DFT results

crystal  space group  system  functional  result
Pb7Se3Te4  R-3m  +1.6% uniaxial strain along [0001]  GGA-PBEsol  directionally averaged hole effective mass (harmonic mean) 0.104 m₀; strain energy per atom 1.051 meV per atom; uniaxial stress (tension positive) 0.695 GPa
BaCuZn3 intermetallic  Pm-3m, #221  -  LDA+SOC  ΔHf -0.06 eV per atom